DFT results

crystal, symmetry, theory, result
BaCa2PAs, P4mm, r²SCAN-L, volume 35.8 Å³ per atom
In2B2P3Sb, R3m, PBEsol, elastic Debye temperature 364.0 K
Mg2Zn3SSe4, R3m, r2SCAN, computed smallest direct gap 2.260 eV
Li2AlIrO4, P2/m, PET-OMat-S (machine-learned potential), volume 9.2 Å³ per atom